Simulation summary

When Mn4(PO4)3 (space group P-1) is calculated with r2SCAN+U, the electron mass (along [101]) is 4.7 m_e.
We ran r2SCAN on LiBiCu2F8 (lithium bismuth copper fluoride) (space group I422) and found that its electron mass (in the ab plane) is 28 m_e.
We ran r2SCAN+rVV10 on bismuth pentafluoride (BiF5) (space group C2/c) and found that its electron mass (at 13° from c) is 0.89 m_e, its electron mass (at 13° from the normal to the bc plane) is 1.0 m_e and its electron mass (along b) is 1.0 m_e.
When Cs2RbMgCl5 (cesium rubidium magnesium chloride) (space group Immm) is calculated with r2SCAN+rVV10, the electron mass (along a) is 0.45 m_e, the electron mass (along b) is 0.48 m_e and the electron mass (along c) is 0.52 m_e.
We ran r2SCAN on LiAg2GaF6 (lithium silver gallium fluoride) (space group P21/c) and found that its electron mass (along a) is 0.48 m_e, its electron mass (along b) is 0.50 m_e and its electron mass (normal to the ab plane) is 0.50 m_e.
We ran r2SCAN on Mg2ScPaN4 (magnesium scandium protactinium nitride) (space group P2/m) and found that its electron mass (along b) is 0.70 m_e, its electron mass (at 7° from the normal to the ab plane) is 1.5 m_e and its electron mass (at 7° from a) is 7.7 m_e.
When Bi2GaTaO7 (bismuth gallium tantalum oxide) (space group Imma) is calculated with r2SCAN, the electron mass (along c) is 0.43 m_e, the electron mass (along a) is 0.60 m_e and the electron mass (along b) is 0.71 m_e.
When Cs4Au2BiP (cesium gold bismuth phosphide) (space group Amm2) is calculated with r2SCAN+rVV10, the electron mass (along c) is 0.36 m_e, the electron mass (along b) is 0.54 m_e and the electron mass (along a) is 0.59 m_e.